Calculated properties

formula & space group & case & method & remark & result & lab value \\
\hline
tetragonal Na2Mn2PAs & P4mm & opposite spins on successive (110) layers & DFT (PBEsol) & - & calculated density 4.196 g/cm^3; average nearest-neighbour interatomic distance 2.537 Å & - \\
monoclinic InCu3O2 & P2 & ε_[100] = -1.2%, uniaxial & DFT (PBE) & - & volume 16.2 A^3/atom & - \\
Sc2O3 & R-3c & - & DFT (r2SCAN) & - & calculated electronic band gap 4.75 eV & Sc2O3 (cubic, Ia-3): band gap 6.0 eV \\
orthorhombic Pt5PdGe2Si & Amm2 & at a pressure of 9 GPa & DFT (PBEsol) & - & density of electronic states g(E) within roughly 0.2 eV on either side of the Fermi level 0.208 states/eV per atom & - \\
orthorhombic Pb3WO5BrCl & Cmcm & under biaxial strain of -1% in the (010) plane & DFT (r2SCAN) & - & longest Br–neighbour distance in the first coordination sphere 3.130 Å; perpendicular strain ε_⊥ along the (010) normal 1.411 % & - \\
SnBiSbTe4 & - & nanosheet, +1.5% in-plane biaxial strain & PW91 & - & conduction band minimum below the vacuum level 4.65 eV & - \\
CdSnZn2O4 & Imm2 & at 7.5 GPa & MACE-MPA-0+D3(BJ) (machine-learned potential) & - & volume 13.3 A^3/atom & - \\
orthorhombic NbTa5IrPt & Pmm2 & constrained to the NbMo5IrPt lattice & DFT (r2SCAN) & - & average nearest-neighbour interatomic distance 2.571 Å; mean bond length between the Ta site and its 14 nearest neighbours 2.913 Å & - \\
tetragonal Cr3Mn3Zn2C2 & P-4m2 & under biaxial strain of -0.75% in the (110) plane & DFT (PBE) & - & volume 11.5 A^3/atom & - \\
Li2CrO3 & Cc & - & DFT (PBE) & - & ΔE_f -2.02 eV/atom & - \\
Ti5CN4 & C2/m & - & MACE-MPA-0 (machine-learned potential) & - & volume 9.6 A^3/atom & - \\
SnGeN2 & Ima2 & - & DFT (PBE) & - & directional harmonic mean hole mass ⟨1/m_h*⟩⁻¹ 0.637 mₑ & - \\
rhombohedral SnSi3 & R3 & - & DFT (PBEsol) & - & calculated min. direct gap 0.487 eV & - \\
hexagonal Pd2IrNiGe2 & P-6m2 & - & MACE-MPA-0 (machine-learned potential) & - & ΔE_f -0.27 eV/atom & - \\
tetragonal K2TaNbO6 & P4/mmm & - & DFT-LDA & doubtful & m_e* 0.39 mₑ & - \\
Co2Ir & I4/mmm & at 10 GPa & DFT (PBEsol) & - & calculated electronic band gap 0.00 eV & - \\